PBEsol predicts that GdSc5TeO12 in P1 has a mean interatomic distance between scandium and its 7 nearest neighbouring atoms of 2.216 angstrom.